DFT results

## monoclinic ordered In$_{0.5}$Ga$_{0.5}$As$_{0.25}$Sb$_{0.75}$ (Cm, monoclinic), +1% (001) biaxial strain
PBE0 results
computed VBM–CBM gap: 0.87 eV